We ran transition-state theory on rev-vdW-DF2//r2SCAN+rVV10 on tricarbonyl(trimethylenemethane)ruthenium adsorbed on a full inhibitor layer of (dimethylamino)dimethyl(3,3,3-trifluoropropyl)silane (bound by SiMe2(C2H4CF3)(NMe2) → SiC7H15NF3* + ½ H2; 1.9 per nm²), less one molecule per cell, on Ru (0001), bare (1.57 nm² supercell, gas pressure 10 Pa) (remark: not checked against measurements; with estimated vibrations) and found that its log10 of the equilibrium site occupancy (fraction of sites) by the intact molecule at 250 °C, neglecting reactions is -4.5.

When the reaction WCl4* + H2 → WHCl3* + HCl on TiN(111), with a full layer of O in the places of the next N, and H on one O in three, carrying the product of O-H* + WCl5 → O-WCl4* + HCl (0.93 nm² cell) is calculated with r2SCAN+rVV10 (remark: not checked against measurements; the precursor's own reaction is doubtful), the reaction energy from the separated reactants to the adsorbed products is 0.87 eV, the reaction energy between isolated reactants and isolated products is 1.24 eV and the energy cost of desorbing the volatile by-product is 0.37 eV.